First-principles data

Within HSE06's gap, shifted by Allen-Heine-Cardona theory (r2SCAN) and a learned potential's expansion (of a structure that only it relaxed), rhombohedral AlGaO$_3$ [No. 161] is found to have a band gap at 300 K, with r2SCAN's phonons of 5.13 eV.